Task: estimate the r2SCAN meta-GGA result for MgOsO4 [P21/c].
Answer: mass per unit volume 7.13 g cm⁻³, energy of cohesion 5.26 eV per atom and DOS at the Fermi level 0.071 per eV per atom